Computed values

La2Rh4IrSb3 in P-4m2, No. 115 was studied in DFT (r2SCAN), where its dNN(Rh–Ir) equals 2.57 Å, its dNN(Rh–Sb) equals 2.57 Å and its dNN(La–Sb) equals 3.41 Å.
Mg2CdZn2Te5 in I-4m2, No. 119 was studied in r2SCAN+rVV10, where its conduction-band density-of-states effective mass equals 0.16 m_e, its NC (300 K) equals 1.5e+18 per cm³, its E_CB2 − E_CB1 equals 0.78 eV, its effective mass (holes) equals 0.75 m_e, its hole DOS mass mdh equals 1.7 m_e and its effective density of states for holes at room temperature equals 5.5e+19 per cm³.
GaAlO3 in R32 was studied in r2SCAN+SOC, where its valence-band spin-splitting energy equals 10 meV and its spin splitting of the conduction band equals 0.00 meV.
Within DFT (r2SCAN), TiNbSn in I4/mmm, No. 139 is found to have a heat of formation of -0.29 eV atom⁻¹.
NbCuGeSi in P4/nmm, No. 129 was studied in DFT (r2SCAN), where its maximum ρλ over the transport axes equals 45.0 ×10⁻¹⁶ Ω m².
RbAlBr6 in P1, No. 1 was studied in r2SCAN+rVV10, where its Al NQCC (absolute value) equals 1.24 MHz and its highest NQR transition frequency for Al equals 0.363 MHz.
Within r2SCAN shifted to the HSE06 gap, RbTl2TaF8 in P2/m, No. 10 is found to have an index of refraction at 37° to the a-axis for a wavelength of 589 nm of 1.59, a refractive index at 589 nm at 42° to the c axis of 1.62 and a refractive index at 589 nm for light polarized along b of 1.64.
Mg2CdZn2S5 in I-4m2, No. 119 was studied in DFT (r2SCAN), where its band gap pressure coefficient equals 56.5 meV/GPa, its theoretical bandgap volume deformation potential αV equals -3.77 eV, its theoretical logarithmic volume derivative of the minimum direct bandgap equals -3.77 eV and its bulk modulus (K) equals 66.7 GPa.
Within DFT (r2SCAN), WFeIr2 in I4/mmm, No. 139 is found to have a log-log slope of magnetic moment versus volume of 1.06 and a bulk modulus (K) of 307 GPa.
Within DFT (r2SCAN), Na3Cr3TaSe8 in R-3m is found to have a degree of transport spin polarisation of 100 %.
Within DFT (r2SCAN), the 99Ru Mössbauer spectrum of La2MgRu2 in C2/c, No. 15 is found to have a Ru Mössbauer shift δ (w.r.t. Ru metal) of -0.13 mm/s, a ruthenium nuclear quadrupole coupling e²Qq of -0.95 mm/s, a principal EFG component Vzz at the Ru site of -12.3 ×10²¹ V/m² and a Ru-site field-gradient asymmetry parameter of 0.80.
Ba3Ga2ZrO8 in P-3m1, No. 164 was studied in DFT (r2SCAN), where its number of electrons in occupied 5p states per Ba atom equals 5.9, its DOS-weighted average of E − E_VBM over occupied Ba 5p states equals -10.84 eV, its number of electrons in occupied 4s states per Ga atom equals 0.5, its DOS-weighted average of E − E_VBM over occupied Ga 4s states equals -5.38 eV, its number of electrons in occupied 4p states per Ga atom equals 0.8 and its DOS-weighted average of E − E_VBM over occupied Ga 4p states equals -3.04 eV.
RbCuSb2Se4·H2O in Pnma, No. 62 was studied in DFT (r2SCAN), where its principal EFG component Vzz at the H site equals 3.89 ×10²¹ V/m², its H-site field-gradient asymmetry parameter equals 0.14, its H NQCC (absolute value) equals 0.269 MHz and its highest NQR transition frequency for H equals 0.211 MHz.
AgCu3Se3 in R-3, No. 148 was studied in DFT (r2SCAN), where its absorption cross section per unit volume of a small sphere in water from 400 to 700 nm equals 17 μm²/μm³ and its absorption cross section per unit volume of a small sphere in water from 700 to 1350 nm equals 19 μm²/μm³.
Sr3Y2PuN6 in C2/m was studied in hybrid DFT (HSE06), where its theoretical band-gap energy equals 1.37 eV.
C7H11NO4 in P21, No. 4 was studied in r2SCAN+rVV10, where its number of electrons in occupied 2p states per N atom equals 3.4 and its DOS-weighted average of E − E_VBM over occupied N 2p states equals -4.72 eV.